First-principles data

r²SCAN+rVV10 predicts that a shorted capacitor of wurtzite Zn0.67Mg0.33O (0001) between Au(111) electrodes (8 cation planes thick, ordered alloy with zigzag chains of the rarer cation, fcc Au strained to fit the film, abrupt single-domain model, planes counted from the interface that the polarization points away from) (remark: not checked against measurements; an electrode reconstructed) has a cation–anion polar displacement along the film normal in cation plane 1 of 0.55 Å, a cation–anion polar displacement along the film normal in cation plane 2 of 0.58 Å, a cation–anion polar displacement along the film normal in cation plane 3 of 0.59 Å, a cation–anion polar displacement along the film normal in cation plane 4 of 0.59 Å, a cation–anion polar displacement along the film normal in cation plane 5 of 0.59 Å and a cation–anion polar displacement along the film normal in cation plane 6 of 0.59 Å. r²SCAN+rVV10 predicts that the Rh(111)/wz-Al₀.₈₆B₀.₁₄N(0001)/Rh(111) heterostructure under short-circuit conditions (film thickness: 8 cation planes, alloy order: zigzag minority-cation chains, electrodes: fcc Rh strained to the film, interfaces: abrupt, single domain, plane order: tail to head of P) (remark: not checked against measurements) has a cation–anion polar displacement along the film normal in cation plane 1 of 0.50 Å, a cation–anion polar displacement along the film normal in cation plane 2 of 0.54 Å, a cation–anion polar displacement along the film normal in cation plane 3 of 0.54 Å, a cation–anion polar displacement along the film normal in cation plane 4 of 0.54 Å, a cation–anion polar displacement along the film normal in cation plane 5 of 0.54 Å and a cation–anion polar displacement along the film normal in cation plane 6 of 0.55 Å. r²SCAN+rVV10 gives a short-circuited TiN(111)/Al₀.₆₇Sc₀.₃₃N(0001)/TiN(111) capacitor with a wurtzite film and Ti-terminated electrodes (8 cation planes thick, ordered alloy with zigzag chains of the rarer cation, rock-salt TiN strained to fit the film, abrupt single-domain model, polarized from bottom to top, with one N vacancy in the layer of cation plane 4 from the bottom, one per 55 Å², neutral cell, planes counted from the interface that the polarization points away from) (remark: not checked against measurements; the electrode is strained by up to 5.6%) a cation–anion polar displacement along the film normal in cation plane 1 of 0.58 Å, a cation–anion polar displacement along the film normal in cation plane 2 of 0.47 Å, a cation–anion polar displacement along the film normal in cation plane 3 of 0.46 Å, a cation–anion polar displacement along the film normal in cation plane 4 of 0.53 Å, a cation–anion polar displacement along the film normal in cation plane 5 of 0.57 Å and a cation–anion polar displacement along the film normal in cation plane 6 of 0.57 Å. r²SCAN+rVV10 gives a short-circuited capacitor of wurtzite Al₀.₆₇Sc₀.₃₃N (0001) between a Mo(110) bottom electrode and a W(110) top electrode (8 cation planes thick, ordered alloy with zigzag chains of the rarer cation, bcc Mo and bcc W strained to fit the film, abrupt single-domain model, polarized away from the top interface, planes counted from the interface that the polarization points away from) (remark: not checked against measurements) a cation–anion polar displacement along the film normal in cation plane 1 of 0.54 Å, a cation–anion polar displacement along the film normal in cation plane 2 of 0.52 Å, a cation–anion polar displacement along the film normal in cation plane 3 of 0.52 Å, a cation–anion polar displacement along the film normal in cation plane 4 of 0.52 Å, a cation–anion polar displacement along the film normal in cation plane 5 of 0.52 Å and a cation–anion polar displacement along the film normal in cation plane 6 of 0.52 Å. r²SCAN+rVV10 gives the Pt(111)/Pca2_1-Hf₀.₅Zr₀.₅O₂(111)/Pt(111) junction in short circuit (6 cation planes thick, ordered alloy, fcc Pt strained to fit the film, abrupt single-domain model, polarization counted from cubic fluorite, polarized from bottom to top, with one O vacancy just above cation plane 5 from the bottom (by its place in the cubic fluorite), on a site that is threefold in the bulk, one per 45 Å², neutral cell, planes counted from the interface that the polarization points away from) (remark: not checked against measurements; an electrode reconstructed; the vacancy moved to another sort of site, and these values are for that one) a cation–anion polar displacement along the film normal in cation plane 1 of 0.12 Å, a cation–anion polar displacement along the film normal in cation plane 2 of 0.16 Å, a cation–anion polar displacement along the film normal in cation plane 3 of 0.16 Å, a cation–anion polar displacement along the film normal in cation plane 4 of 0.16 Å, a cation–anion polar displacement along the film normal in cation plane 5 of 0.16 Å and a cation–anion polar displacement along the film normal in cation plane 6 of 0.30 Å. r²SCAN+rVV10 predicts that a tetragonal-phase (P4mm) PbTiO₃ (001) capacitor with a SrO-ended SrRuO₃(001) lower electrode and an Al(001) upper electrode, shorted (slab of 17 cation planes, TiO₂-terminated, cubic perovskite SrRuO₃ and fcc Al strained to fit the film, sharp single-domain model, P directed toward the bottom interface, planes indexed from the top) (remark: not checked against measurements; an electrode reconstructed) has a cation–anion polar displacement along the film normal in cation plane 1 of 0.45 Å, a cation–anion polar displacement along the film normal in cation plane 2 of 0.53 Å, a cation–anion polar displacement along the film normal in cation plane 3 of 0.37 Å, a cation–anion polar displacement along the film normal in cation plane 4 of 0.50 Å, a cation–anion polar displacement along the film normal in cation plane 5 of 0.35 Å and a cation–anion polar displacement along the film normal in cation plane 6 of 0.48 Å. r²SCAN+rVV10 predicts that a capacitor stack at 0 V (film: wurtzite ZnO (0001), both electrodes: Hf (0001)) (8 cation planes thick, hcp Hf strained to fit the film, single domain, planes counted from the interface that the polarization points away from) (remark: not checked against measurements; an interface reacted) has a cation–anion polar displacement along the film normal in cation plane 1 of 3.21 Å, a cation–anion polar displacement along the film normal in cation plane 2 of 0.62 Å, a cation–anion polar displacement along the film normal in cation plane 3 of 0.63 Å, a cation–anion polar displacement along the film normal in cation plane 4 of 0.63 Å, a cation–anion polar displacement along the film normal in cation plane 5 of 0.63 Å and a cation–anion polar displacement along the film normal in cation plane 6 of 0.63 Å. r²SCAN+rVV10 predicts that a short-circuited TaC(111)/Ga₀.₆₇Sc₀.₃₃N(0001)/TaC(111) capacitor with a wurtzite film and C-terminated electrodes (abrupt-interface single-domain slab with 8 cation planes, minority cations forming ordered zigzag chains, film lattice imposed in plane on NaCl-structure TaC, polarization directed toward higher plane numbers) (remark: not checked against measurements) has a cation–anion polar displacement along the film normal in cation plane 1 of 0.47 Å, a cation–anion polar displacement along the film normal in cation plane 2 of 0.59 Å, a cation–anion polar displacement along the film normal in cation plane 3 of 0.59 Å, a cation–anion polar displacement along the film normal in cation plane 4 of 0.59 Å, a cation–anion polar displacement along the film normal in cation plane 5 of 0.59 Å and a cation–anion polar displacement along the film normal in cation plane 6 of 0.59 Å. r²SCAN+rVV10 predicts that a shorted capacitor of wurtzite AlN (0001) between W(110) electrodes (8 cation planes thick, bcc W strained to fit the film, abrupt single-domain model, polarized from bottom to top, with one N vacancy in the layer of cation plane 5 from the bottom, one per 42 Å², neutral cell, planes counted from the interface that the polarization points away from) (remark: not checked against measurements) has a cation–anion polar displacement along the film normal in cation plane 1 of 0.54 Å, a cation–anion polar displacement along the film normal in cation plane 2 of 0.54 Å, a cation–anion polar displacement along the film normal in cation plane 3 of 0.54 Å, a cation–anion polar displacement along the film normal in cation plane 4 of 0.54 Å, a cation–anion polar displacement along the film normal in cation plane 6 of 0.65 Å and a cation–anion polar displacement along the film normal in cation plane 7 of 0.65 Å.